Simulation summary

crystal & system & theory & remark & ⁷¹Ga QCC (C_Q) [MHz] & η$_{Q}$ \\
\hline
amorphous InGaZnO$_{4}$ with a low mass density of 5.53 g cm⁻³ & Ga atom (bonded to 4 O; 3.36 Å from the defect) at interstitial H (charge -1; as H on metal; nearest metals Zn at 1.7 Å, In at 1.9 Å, Ga at 3.1 Å, Ga at 3.4 Å and Zn at 3.4 Å) & r²SCAN & such values missed their lab check; a learned potential made the glass; usually not the lowest form at this charge; the sign means little, as η is near 1 & -17.6 & 0.91 \\